Calculated properties

According to rev-vdW-DF2//r²SCAN+rVV10, a full inhibitor layer of butylsilane (bound by SiH3(nBu) → SiC4H11* + ½ H2) on bare W(110) surface (4.7 molecules per nm² in a 1.48 nm² surface cell) (remark: r2SCAN+rVV10 missed its lab check on layers' densities and losses; a denser layer of further products may form) has a mean reaction energy per molecule of -2.62 eV and a reaction energy of putting back the most weakly held molecule of -2.53 eV. According to r²SCAN+rVV10//rev-vdW-DF2, the elementary step MoCl5* + SiI3* → MoCl4* + SiClI3* on Si-terminated tetragonal MoSi2(112) (remark: the same calculation in rev-vdW-DF2 missed its lab check; close to its periodic image, so may depend on the cell's size; a much lower path may exist; only an estimate, as no saddle converged; further bonds break past the saddle) has an activation barrier from the separately adsorbed reactants of 1.30 eV. According to r²SCAN ΔSCF, germanium replacing zirconium complexed with carbon replacing oxygen in monoclinic zirconium(IV) oxide (No. 14) (charge -2, on the O site with 4 Zr at 2.15 to 2.27 Å, atom: C with 1 Ge at 1.90 Å and 3 Zr at 2.24 to 2.31 Å, part of the defect) (remark: such values missed their lab check) has an initial-state part of the C 1s shift (relative to interstitial C at charge +4) of -9.40 eV. At the scalar-relativistic r²SCAN level, the Mg + Pt system (two neutral atoms in free space) (energetically most favorable electronic state identified) shows a highest occupied orbital energy (0.25 Å apart) of -3.37 eV, a highest occupied orbital energy (0.3 Å apart) of -3.29 eV, a highest occupied orbital energy (0.35 Å apart) of -3.96 eV, a highest occupied orbital energy (0.4 Å apart) of -3.96 eV, a highest occupied orbital energy (0.45 Å apart) of -4.31 eV and a highest occupied orbital energy (0.5 Å apart) of -4.70 eV.